First-principles data

We ran rVV10 on K₂PtF₄ (space group No. 123) and found that its effective mass of electrons is 1.87 mₑ.